{"formula": "LaMnAl3", "sg": "Pm-3m, No. 221", "case": "N_i^0, 40-atom supercell, elemental reference states", "xc": "N12", "formation energy [eV]": -0.24}